DFT results

[r2SCAN] Mg4TiSnO8 in F-43m: heat of formation = -2.87 eV/atom